DFT results

transition-state theory with Eckart tunneling on ωB97M-V//ωB97X-D3(BJ) predicts that Ga(CH3)3 + PH3 → Ga(CH3)2(PH2) + CH4 (gas-phase protonolysis) (remark: this method missed its lab check on rates) has a log10 of the reaction probability per collision (100 °C, high-pressure limit) of -20.2, a log10 of the reaction probability per collision (200 °C, high-pressure limit) of -16.8, a log10 of the reaction probability per collision (300 °C, high-pressure limit) of -14.6 and a log10 of the reaction probability per collision (400 °C, high-pressure limit) of -13.0.

transition-state theory with Eckart tunneling on ωB97M-V//ωB97X-D3(BJ) predicts that the gas-phase oxidative-addition pathway from Pt(CH3)2(CO) + H2O to PtH(CH3)2(OH)(CO) (remark: this method missed its lab check on rates; may be far slower at low pressure) has a log10 of the reaction probability per collision (100 °C, high-pressure limit) of -19.8, a log10 of the reaction probability per collision (200 °C, high-pressure limit) of -16.5, a log10 of the reaction probability per collision (300 °C, high-pressure limit) of -14.4 and a log10 of the reaction probability per collision (400 °C, high-pressure limit) of -12.8.